Q: What does rigid-ion Morse (force field) give for cubic magnesium zinc oxide Mg₃ZnO₄ (Pm-3m, #221)?
A: The mixing enthalpy with respect to Fm-3m ZnO and Fm-3m MgO is 2.530 meV atom⁻¹.

Q: What does DFT (PBEsol) give for tetragonal magnesium zinc oxide Mg₅Zn₃O₈ (I4/mmm, #139)?
A: The mixing enthalpy with respect to Fm-3m ZnO and Fm-3m MgO is -7.175 meV atom⁻¹.